{"compound": "Q³ α-cristobalite SiO2(101) surface (4.9 SiOH nm⁻²)", "system": "band of the Si-O stretch of OH bonded to Si (mixed with the motion of the slab's own bonds; 3 modes per cell) at the reacting site before the step Hf-O-H* + ZnEt2 → Hf-O-ZnEt* + C2H6 (earlier: HfCl4 binds at O-H and loses Cl as HCl, then H2O replaces the grafted group's Cl with OH, releasing HCl (three times)), cell area 1.6 nm²", "method": "r2SCAN+rVV10", "remark": "such values missed their lab check in r2SCAN+rVV10", "harmonic wavenumber of the band's lowest mode [cm-1]": 934, "harmonic wavenumber of the band's highest mode [cm-1]": 961}